Calculated properties

r2SCAN meta-GGA predicts that substitutional Ta on Al sites at the θ-CuAl2 (112)[1-10] symmetric tilt boundary (1.21 solute atoms per nm²) (remark: may include another fault beside the boundary; a lower structure may exist) has a nearest-neighbor Ta-Al distance (shortest) of 2.74 Å, a nearest-neighbor Ta-Cu distance (shortest) of 2.74 Å and a solute-induced expansion normal to the boundary (relative to the clean boundary) of -0.03 Å.